Computed values

Q: What does r2SCAN+D3(BJ) give for a 2D sheet of InGaSeTe in P3m1, No. 156 (3 layers) (remark: doubtful)?
A: The CBM depth below vacuum is 4.37 eV.

Q: What does rev-vdW-DF2 give for a 2D sheet of Sb2SeTe2 in R3m, No. 160 (1 layer) (remark: doubtful)?
A: The CBM depth below vacuum is 4.33 eV.

Q: What does r2SCAN+D4 give for the (11-20) HgZnSSe surface in P3m1, No. 156 (4.0 Å film)?
A: The CBM depth below vacuum is 3.72 eV.

Q: What does HSE06@PBE give for a 2D sheet of Re3Se4Cl in P-1, No. 2 (1 layer)?
A: The CBM depth below vacuum is 4.90 eV.

Q: What does PBEsol+D3(BJ) give for a sheet of BiIn2SbTe6 (remark: doubtful)?
A: The CBM depth below vacuum is 5.18 eV.

Task: estimate the PBE+rVV10L result for the (11-20) Sn3CGe2 surface in P3m1, No. 156 (8.3 Å film).
Answer: CBM depth below vacuum 4.21 eV

Q: What does r2SCAN meta-GGA give for a (11-20) slab of hafnium titanium cobalt antimonide (HfTiCo2Sb2) in R3m, No. 160 (8.4 Å film)?
A: The CBM depth below vacuum is 3.99 eV.

Task: estimate the optB88-vdW result for a 2D sheet of 2H-WTe2 (3 layers).
Answer: CBM depth below vacuum 3.90 eV

Task: estimate the r2SCAN+D3(BJ) result for a sheet of MgCd2Cl6 in P-31m (3 layers).
Answer: CBM depth below vacuum 3.70 eV

Task: estimate the r2SCAN meta-GGA result for the (001) clinoenstatite-type MgGeO3 surface (10.3 Å film).
Answer: CBM depth below vacuum 4.37 eV

Q: What does rev-vdW-DF2 give for a 2D sheet of SnBiSbTe4 in R3m, No. 160 (2 layers) (remark: doubtful)?
A: The CBM depth below vacuum is 4.53 eV.

Task: estimate the PBE0@PBE result for the (110) zinc-blende GaN surface in F-43m, No. 216 (9.7 Å film).
Answer: CBM depth below vacuum 3.70 eV
As measured, GaN (wurtzite, P63mc) has an electron affinity of 4.2 eV.

Q: What does DFT (PBE) give for the (010) β-Ga2Se3 surface in Cc, No. 9 (12.0 Å film)?
A: The CBM depth below vacuum is 4.16 eV.

Q: What does DFT (PBE) give for the (0001) α-Ga2O3 surface (6.8 Å film)?
A: The CBM depth below vacuum is 4.23 eV.
Experiment gives Ga2O3 (C2/m) an electron affinity of 4 eV (approximate).

Task: estimate the PBEsol+D3 result for a 2D sheet of CdBrI (under -0.8% of biaxial strain in its plane) (remark: doubtful).
Answer: CBM depth below vacuum 3.84 eV

Q: What does r2SCAN meta-GGA give for the (0001) A-type Sc2O3 surface (16.7 Å film)?
A: The CBM depth below vacuum is 3.06 eV.

Q: What does DFT (PBE) give for the (110) LaSO surface in Cmce, No. 64 (10.9 Å film)?
A: The CBM depth below vacuum is 1.90 eV.

Task: estimate the r2SCAN meta-GGA result for the (11-20) Al2AsSb surface in R3m, No. 160 (10.5 Å film).
Answer: CBM depth below vacuum 4.49 eV

Task: estimate the DFT (PBE) result for a (010) slab of lithium gallium aluminum oxide (Li2GaAlO4) in C2/m, No. 12 (5.7 Å film).
Answer: CBM depth below vacuum 3.06 eV

Task: estimate the DFT-LDA result for the (010) Ga3AlN2P2 surface in Cm, No. 8 (3.5 Å film).
Answer: CBM depth below vacuum 3.50 eV

Q: What does optB88-vdW give for the (100) orthorhombic SrZrO3 surface in Pnma, No. 62 (11.6 Å film)?
A: The CBM depth below vacuum is 2.29 eV.

Task: estimate the DFT (PBEsol) result for a (100) slab of gallium aluminum arsenide (GaAl4As5) in Imm2, No. 44 (8.0 Å film).
Answer: CBM depth below vacuum 4.24 eV

Q: What does PBE+D3 give for a 2D sheet of hexagonal GaTe in P6_3/mmc, No. 194 (3 layers)?
A: The CBM depth below vacuum is 4.18 eV.

Q: What does rev-vdW-DF2 give for a 2D sheet of orthorhombic PdS2 (2 layers)?
A: The CBM depth below vacuum is 4.70 eV.